Computed values

When Sr₂AlO₃H [I4mm] is calculated with DFT (r2SCAN), the unit-cell edge length a is 3.754 angstrom, the unit cell dimension c is 12.84 angstrom, the mass per unit volume is 4.611 g/cm^3, the average nearest-neighbour interatomic distance is 2.128 angstrom, the smallest first-neighbour distance of strontium is 2.488 angstrom and the first-shell Sr bond distance (max.) is 2.686 angstrom.
We ran PET-MAD-S 1.6 (machine-learned potential) on CaV2O6 [C2/m] (-1.5% biaxial strain in the (001) plane) and found that its average volume per atom is 14.2 A^3/atom.
We ran DFT (PBEsol) on the Ti-Mn-Fe compound Ti₃MnFe₂ [P4/mmm] (at p = 2 GPa) and found that its average volume per atom is 12.4 A^3/atom.
When Sn2Ge4SiC [Fmm2] (+2.4% uniaxial strain along [001]) is calculated with hybrid DFT (HSE06) (remark: without LO-TO splitting), the top zone-centre optical mode is 566 cm⁻¹.
We ran DFT (r2SCAN) on the Ni-Au compound NiAu₃ [I4/mmm] and found that its DOS within ~0.2 eV of EF is 0.548 states/eV per atom, its average vF is 5.672 10⁵ m/s, its direction-averaged Drude plasma frequency is 6.139 eV, its Drude plasma frequency for light polarized in the basal plane is 6.110 eV, its free-carrier plasma energy in the c direction is 6.198 eV and its orientation-averaged ρλ product is 9.187 10⁻¹⁶ Ω m².
When Rb2PdF5 [P4/mmm] (+2.4% biaxial strain in the (100) plane, other dimensions held) is calculated with hybrid DFT (HSE06), the DOS within ~0.2 eV of EF is 0.058 states/eV per atom, the energy relative to the unstrained structure is 5.315 meV atom⁻¹ and the average of the two in-plane principal stresses (tension taken as positive) is 1.642 GPa.
We ran MACE-MPA-0+D3(BJ) (machine-learned potential) on In₂LuAlSe₆ (indium lutetium aluminum selenide) [R3] and found that its formation energy per atom is -0.89 eV per atom.
We ran DFT (PBEsol) on In₂Ga₃As₂Sb₃ [R3m] and found that its average volume per atom is 28.5 A^3/atom.